Formula  System  Functional  Remark  Maximum penetration depth of F below the topmost surface atom (negative if above it) [Å]  Shortest distance reached between the projectile and any copper atom [Å]  Peak recoil kinetic energy of any single Cu atom in the slab [eV]
clean Cu(111) surface  one impact of a neutral 25 eV F atom, normally incident on a substrate at 0 K, aimed 0.1 Å off the outermost copper atom, along a line 0.10 Å from top-layer copper and 1.36 Å from copper 2.1 Å beneath the top  r2SCAN molecular dynamics  the pseudopotentials make the closest collision's repulsion too low; one trajectory, not a mean  -1.01  1.08  18.31